DFT results

r2SCAN meta-GGA gives orthorhombic InNi2Pr (space group #51) a nearest neighbours (Ni–Ni) of 2.52 Å, a nearest neighbours (Ni–In) of 2.63 Å and a nearest neighbours (Pr–Ni) of 2.72 Å.
r2SCAN meta-GGA gives Y4AuSe2S (space group P2/m) a nearest neighbours (Y–S) of 2.83 Å, a nearest neighbours (Y–Au) of 2.84 Å and a nearest neighbours (Y–Se) of 2.92 Å.
r²SCAN+rVV10 gives triclinic Li2Cs2SiTe4 (space group #2) a nearest neighbours (Si–Te) of 2.47 Å, a nearest neighbours (Li–Te) of 2.71 Å and a nearest neighbours (Cs–Te) of 3.75 Å.
r2SCAN meta-GGA gives tetragonal CrMo4Nb5 (space group #123) a nearest neighbours (Nb–Cr) of 2.73 Å and a nearest neighbours (Nb–Mo) of 2.77 Å.
r2SCAN meta-GGA predicts that triclinic Y3NCl6 (space group #2) has a nearest neighbours (Y–N) of 2.20 Å and a nearest neighbours (Y–Cl) of 2.63 Å.
r2SCAN meta-GGA predicts that Mg11Ni4In9 (space group Cmmm) has a nearest neighbours (Ni–In) of 2.58 Å, a nearest neighbours (Mg–Ni) of 2.68 Å and a nearest neighbours (Mg–In) of 2.93 Å.
r2SCAN meta-GGA predicts that Ti4Pt2In5 (space group P2/m) has a nearest neighbours (Ti–Pt) of 2.66 Å, a nearest neighbours (Pt–In) of 2.81 Å and a nearest neighbours (Ti–In) of 2.95 Å.
r2SCAN meta-GGA predicts that Sr2AcGaO5 (space group I4/mcm) has a nearest neighbours (Ga–O) of 1.83 Å, a nearest neighbours (Sr–O) of 2.43 Å and a nearest neighbours (Ac–O) of 2.83 Å.
r²SCAN+rVV10 predicts that monoclinic Ac2YK3S6 (space group #12) has a nearest neighbours (Y–S) of 2.79 Å, a nearest neighbours (Ac–S) of 2.98 Å and a nearest neighbours (K–S) of 3.19 Å.
r2SCAN meta-GGA predicts that La2Pd3P4 (space group P-4m2) has a nearest neighbours (P–P) of 2.23 Å, a nearest neighbours (Pd–P) of 2.47 Å and a nearest neighbours (La–Pd) of 3.09 Å.
r2SCAN meta-GGA predicts that orthorhombic ZnRhSr3 (space group #59) has a nearest neighbours (Rh–Zn) of 2.45 Å and a nearest neighbours (Sr–Rh) of 3.10 Å.
r2SCAN meta-GGA gives tetragonal CdRa2Ge2O7 (space group #113) a nearest neighbours (Ge–O) of 1.72 Å, a nearest neighbours (Cd–O) of 2.18 Å and a nearest neighbours (Ra–O) of 2.80 Å.
r2SCAN meta-GGA gives Cu3Au4Ga2 (space group C2/m) a nearest neighbours (Cu–Ga) of 2.61 Å and a nearest neighbours (Cu–Au) of 2.67 Å.
r2SCAN meta-GGA predicts that cubic Ga2Co6Hf3 (space group #229) has a nearest neighbours (Co–Ga) of 2.40 Å and a nearest neighbours (Hf–Co) of 2.64 Å.
r2SCAN meta-GGA predicts that triclinic MnAgS2 (space group #2) has a nearest neighbours (Mn–S) of 2.36 Å and a nearest neighbours (Ag–S) of 2.43 Å.
r2SCAN meta-GGA predicts that monoclinic RhCuAg2O4 (space group #10) has a nearest neighbours (Cu–O) of 2.00 Å, a nearest neighbours (Rh–O) of 2.02 Å and a nearest neighbours (Ag–O) of 2.08 Å.
r2SCAN meta-GGA predicts that tetragonal InRu4Sc5 (space group #123) has a nearest neighbours (Sc–Ru) of 2.69 Å and a nearest neighbours (Sc–In) of 3.14 Å.
r2SCAN meta-GGA predicts that La11Ni4Al9 (space group Cmmm) has a nearest neighbours (Ni–Al) of 2.74 Å, a nearest neighbours (La–Ni) of 2.83 Å and a nearest neighbours (La–Al) of 3.24 Å.
r²SCAN+rVV10 gives monoclinic In4ScCl7 (space group #12) a nearest neighbours (Sc–Cl) of 2.47 Å and a nearest neighbours (In–Cl) of 2.78 Å.
r²SCAN+rVV10 gives monoclinic ReTl2I4Cl2 (space group #12) a nearest neighbours (Re–Cl) of 2.34 Å, a nearest neighbours (Re–I) of 2.73 Å and a nearest neighbours (Tl–Cl) of 3.18 Å.
r2SCAN meta-GGA predicts that trigonal Np2CdK3O9 (space group #164) has a nearest neighbours (Np–O) of 1.96 Å, a nearest neighbours (Cd–O) of 2.28 Å and a nearest neighbours (K–O) of 2.96 Å.
r2SCAN meta-GGA predicts that AcAu2In2 (space group I4/mmm) has a nearest neighbours (Au–Au) of 2.76 Å, a nearest neighbours (Au–In) of 2.84 Å and a nearest neighbours (Ac–Au) of 3.45 Å.
r2SCAN meta-GGA gives orthorhombic AlSc3O (space group #65) a nearest neighbours (Sc–O) of 2.14 Å and a nearest neighbours (Sc–Al) of 3.07 Å.
r2SCAN meta-GGA predicts that monoclinic Ga2Ag6Mg3 (space group #12) has a nearest neighbours (Ag–Ga) of 2.62 Å and a nearest neighbours (Mg–Ag) of 2.80 Å.